DFT results

* LiNb4O6 [Pmmm]: r2SCAN meta-GGA position of the reflectivity dip 480 nm, reflectivity at the dip 36 %
* WCrIr2 [#25]: r2SCAN meta-GGA bulk modulus K 296 GPa
* Sc2ZnB2 [#65]: r2SCAN meta-GGA position of the reflectivity dip 650 nm, reflectivity at the dip 32 %
* Rb4CdBr6 [R-3c]: r²SCAN + spin-orbit coupling SOC-induced valence-band spin splitting 0.00 meV, α (VB spin splitting) 0.00 eV Å, spin splitting of the conduction band 0.00 meV, conduction-band spin-splitting coefficient α 0.00 eV Å
* Ba2Sr3Mg4 [#164]: r2SCAN meta-GGA avg. Bader vol. (Ba) 38.0 Å^3, avg. Bader vol. (Sr) 29.0 Å^3, avg. Bader vol. (Mg) 52.6 Å^3
* Y3Pd2Au [#123]: r2SCAN meta-GGA Vzz(Pd) -0.62 ×10²¹ V/m², EFG asymmetry parameter η at the Pd site 0.00, magnitude of CQ(Pd) 9.83 MHz, highest-frequency Pd NQR line 2.95 MHz
* Cu2GaAlO2(AsO4)2 [P21]: r²SCAN+U largest local spin moment inside an integration sphere 0.74 μ_B, avg. spin splitting (VBM − 1 eV to VBM) 0.008 eV, average spin splitting within 1 eV above the conduction band minimum 0.001 eV, energy difference E_non-AM − EAM between the most stable non-altermagnetic and altermagnetic orders 0.0 meV per magnetic atom
* Cu3AsSe4 [#215]: r2SCAN meta-GGA Vzz(Cu) 3.01 ×10²¹ V/m², EFG asymmetry parameter η at the Cu site 0.00, magnitude of CQ(Cu) 16.0 MHz, highest-frequency Cu NQR line 8.00 MHz, Vzz(As) 0.00 ×10²¹ V/m², Vzz(Se) 38.0 ×10²¹ V/m²
* Nb4AuC3 [#194]: r2SCAN meta-GGA Fermi-level DOS including spin-orbit effects 0.49 per eV per atom
* Tl2PbSnF6 [#1]: r2SCAN meta-GGA Tl 6s orbital occupancy per atom 1.8, occupied Tl 6s band centre relative to the VBM -3.20 eV, Tl 6p orbital occupancy per atom 0.5, occupied Tl 6p band centre relative to the VBM -3.44 eV, Pb 6s orbital occupancy per atom 1.8, occupied Pb 6s band centre relative to the VBM -5.78 eV
* MgHfNiCu [#216]: r2SCAN meta-GGA average volume per atom 15.2 Å^3/atom
* Mg3TiAu4 [#47]: r2SCAN meta-GGA elastic modulus c44 56.6 GPa, elastic modulus c55 62.1 GPa, elastic modulus c66 54.1 GPa
* RaPtAsO6 [#149]: HSE06 hybrid DFT calculated minimum direct band gap 0.97 eV
* Gd2Mo2O7 [#88]: r²SCAN+U valence-band effective DOS at 300 K 1.7e+20 per cm³, separation of the two highest valence bands in the VBM spin channel 0.06 eV, energy distance to the opposite-spin VBM 2.11 eV
* C12H6N4 [#14]: r²SCAN+rVV10 hole effective mass at 3° from the a axis 4.0 m_0
* RaVSi2O7 [#139]: r²SCAN+U hull distance 0.0 meV atom⁻¹, mass per unit volume 5.05 g cm⁻³, formation energy with SOC -3.058 eV per atom
* Bi2CrPaO6 [#1]: HSE06 hybrid DFT calculated minimum direct band gap 2.11 eV, calculated Eg^SOC 1.77 eV
* C15H13ClNO2PSe [#2]: r²SCAN+rVV10 mean net atomic charge of Cl from Bader analysis -0.30 e
* BiTcO4F [#12]: r2SCAN meta-GGA minimum Tc–O interatomic distance 1.71 Å, minimum Bi–F interatomic distance 2.22 Å
* KPu2Br5 [Immm]: r²SCAN+rVV10 shifted to the HSE06 gap refractive index n along [100] at λ = 589 nm 0.98, nb(589 nm) 2.18, refractive index nc at 589 nm 2.17
* CaPdAl [#74]: r2SCAN meta-GGA real part of the dielectric constant at a wavelength of 633 nm -9.3, imaginary part of the relative permittivity at 633 nm 12
* TaGeSb [P4/nmm]: r2SCAN meta-GGA average volume per atom 19.1 Å^3/atom
* Rh2CrSb [#139]: r2SCAN meta-GGA magnetic moment 0.00 μ_B/atom
* MgZrAgSn [#47]: r2SCAN meta-GGA Vzz(Mg) 1.47 ×10²¹ V/m², EFG asymmetry parameter η at the Mg site 0.76, magnitude of CQ(Mg) 7.09 MHz, highest-frequency Mg NQR line 1.95 MHz, Vzz(Zr) -1.39 ×10²¹ V/m², EFG asymmetry parameter η at the Zr site 0.40